Crystal, System, Method, Remark, Isotropic ¹¹⁹Sn hyperfine coupling a [MHz], Axial ¹¹⁹Sn hyperfine coupling b (A∥ = a + 2b) [MHz]
α-quartz silicon(IV) oxide, "Mg(Si)–Sn(Si) pair, charge -1, spin 1/2, about C1 symmetry, nucleus: Sn with 4 O at 1.90 to 1.93 Å, part of the defect, 1.93 Å from the atom with the most spin", HSE06, "HSE06, which gave the structure, may spread the hole too far; the isotropic part lacks core polarization", 460, -11.3
rutile tin(IV) oxide, "Ag(Sn) defect, charge -1, spin 1, about D2h symmetry, nucleus: Sn with 6 O at 2.06 to 2.07 Å, 5.86 Å from the atom with the most spin, mean of 12 alike", PBEsol on HSE06 geometries, the isotropic part lacks core polarization, -11.0, -0.18